{"compound": "Cr2InB2", "space_group": "Cmmm", "method": "mTASK", "average DOS within approximately ±0.4 eV of the Fermi level [states/eV per atom]": 0.664}
{"compound": "Mg4ZnCd3In4", "space_group": "P-43m", "method": "r2SCAN+SOC", "average DOS within approximately ±0.4 eV of the Fermi level [states/eV per atom]": 0.349}
{"compound": "CoCuPt8", "space_group": "Cmmm", "method": "r²SCAN", "average DOS within approximately ±0.4 eV of the Fermi level [states/eV per atom]": 1.115, "spin polarization near E_F [%]": -17.10, "highest Gamma-point phonon wavenumber of the calculated cell [cm^-1]": 226.3, "highest spin magnetic moment among all atomic sites [μ_B]": 2.293, "formation energy referenced to the I4/mmm phases of CoPt4 and CuPt4 [meV/atom]": 10.45}
{"compound": "CoIrPt4", "space_group": "C2/m", "method": "SOGGA11", "average DOS within approximately ±0.4 eV of the Fermi level [states/eV per atom]": 1.340, "spin polarization near E_F [%]": -22.02, "highest spin magnetic moment among all atomic sites [μ_B]": 2.030, "formation energy referenced to the Immm phases of IrPt2 and CoPt2 [meV/atom]": -14.40}
{"compound": "NiCu4", "space_group": "I4/m", "method": "HSE", "average DOS within approximately ±0.4 eV of the Fermi level [states/eV per atom]": 0.296}
{"compound": "Zr3Nb2MoN6", "space_group": "P3m1", "method": "GGA-PBEsol", "average DOS within approximately ±0.4 eV of the Fermi level [states/eV per atom]": 0.398, "G_H [GPa]": 123.5, "E_VRH [GPa]": 325.6, "second-order elastic constant C11 [GPa]": 504.6, "second-order elastic constant C12 [GPa]": 183.7, "second-order elastic constant C13 [GPa]": 193.6}
{"compound": "TaNb2Ag6In3", "space_group": "Cmmm", "method": "HSE", "average DOS within approximately ±0.4 eV of the Fermi level [states/eV per atom]": 0.433}
{"compound": "NbAu2Ga", "space_group": "Cmmm", "method": "HSE", "average DOS within approximately ±0.4 eV of the Fermi level [states/eV per atom]": 0.405}
{"compound": "Sr8Co3Ru", "space_group": "Pm-3m", "system": "in the unit cell of Sr8RuIr3", "method": "DFT-LDA", "average DOS within approximately ±0.4 eV of the Fermi level [states/eV per atom]": 1.757, "spin polarization near E_F [%]": -41.08, "highest spin magnetic moment among all atomic sites [μ_B]": 0.557}
{"compound": "Ti2Mo2S5Te3", "space_group": "P3m1", "system": "+2.25% [1-100] uniaxial strain", "method": "MS-B86bl", "average DOS within approximately ±0.4 eV of the Fermi level [states/eV per atom]": 0.409}
{"compound": "Li2MgIr3Ni3Ga3", "space_group": "Imm2", "method": "GGA-PBEsol", "average DOS within approximately ±0.4 eV of the Fermi level [states/eV per atom]": 0.308, "G_H [GPa]": 77.09, "E_VRH [GPa]": 201.1, "highest Gamma-point phonon wavenumber of the calculated cell [cm^-1]": 473.7, "formation energy referenced to the F-43m phases of MgIrNiGa and LiIrNiGa [meV/atom]": -6.512, "Poisson's ratio (Voigt–Reuss–Hill average)": 0.304}
{"compound": "ZrSn3Se8", "space_group": "R-3m", "method": "rVV10", "average DOS within approximately ±0.4 eV of the Fermi level [states/eV per atom]": 0.408, "G_H [GPa]": 13.40, "E_VRH [GPa]": 35.63, "second-order elastic constant C11 [GPa]": 80.97, "second-order elastic constant C12 [GPa]": 29.58, "second-order elastic constant C13 [GPa]": 20.26}
{"compound": "LaInGe2", "space_group": "P-3m1", "method": "GGA-PBEsol", "average DOS within approximately ±0.4 eV of the Fermi level [states/eV per atom]": 0.406, "highest Gamma-point phonon wavenumber of the calculated cell [cm^-1]": 196.7}
{"compound": "Ca3HfZr2Bi6", "space_group": "C2/m", "method": "GGA-PBEsol", "average DOS within approximately ±0.4 eV of the Fermi level [states/eV per atom]": 0.328, "highest Gamma-point phonon wavenumber of the calculated cell [cm^-1]": 183.0, "formation energy referenced to the R-3m phases of CaZrBi2 and CaHfBi2 [meV/atom]": -0.105}
{"compound": "Ta5V", "space_group": "P4/mmm", "method": "r²SCAN", "average DOS within approximately ±0.4 eV of the Fermi level [states/eV per atom]": 1.339}
{"compound": "Mn2SnNi9", "space_group": "P-3m1", "method": "PBEsol+SOC", "average DOS within approximately ±0.4 eV of the Fermi level [states/eV per atom]": 1.083, "highest spin magnetic moment among all atomic sites [μ_B]": 3.228, "highest atom-resolved orbital moment m_L in absolute value [μ_B]": 0.019}